[r2SCAN] amorphous InGaZnO4 quenched at 3 K/ps, O atom (bonded to 1 In, 1 Ga and 2 Zn at 1.94 to 2.18 Å), pristine structure from quench run 4 (remark: such values missed their lab check; a learned potential made the glass): quadrupole coupling C_Q of ¹⁷O = 3.34 MHz, field-gradient asymmetry η = 0.30